Formula & System & Method & Remark & ¹⁷O quadrupole coupling constant (C_Q) [MHz] \\
\hline
a-InGaZnO (In:Ga:Zn = 1:4:1) & O atom (bonded to 3 Ga; 2.81 Å from the defect) at an O vacancy with one H 2.6 Å away (charge -1; as H on metal; the missing O was bonded to 1 In and 2 Ga; the metals nearest to the vacant site are Ga at 1.4 Å, In at 1.9 Å, Ga at 2.1 Å, Zn at 3.1 Å and Ga at 3.4 Å) & HSE06 on r2SCAN geometries & such values missed their lab check; a learned potential made the glass; metals trap two of the electrons, and in HSE06 such forms are almost never as stable as charge +1 & 4.38 \\
non-crystalline In-Ga oxide of metal composition In:Ga = 1:2 & O atom (bonded to 1 In and 2 Ga at 1.83 to 2.07 Å), sample 4, generated by quenching, no defect introduced & HSE06 on r2SCAN geometries & such values missed their lab check; a learned potential made the glass & 5.60 \\
a-InGaZnO (In:Ga:Zn = 1:2:1) & O atom (bonded to 2 Ga and 1 Zn; 2.84 Å from the defect) at an O vacancy (charge 0; the missing O was bonded to 1 In, 1 Ga and 1 Zn; nearest metals Ga at 1.7 Å, In at 1.8 Å, Zn at 1.9 Å, Ga at 3.7 Å and In at 4.0 Å) & HSE06 on r2SCAN geometries & such values missed their lab check; a learned potential made the glass & -6.55 \\
non-crystalline In-Zn oxide of metal composition In:Zn = 1:1 & O atom (bonded to 2 In and 2 Zn; 3.08 Å from the defect) at an O vacancy (charge +2; the missing O was bonded to 3 In and 1 Zn; nearest metals In at 2.0 Å, Zn at 2.2 Å, In at 2.4 Å, In at 2.5 Å and In at 3.5 Å) & LAK on r2SCAN geometries & such values missed their lab check; a learned potential made the glass & 3.25 \\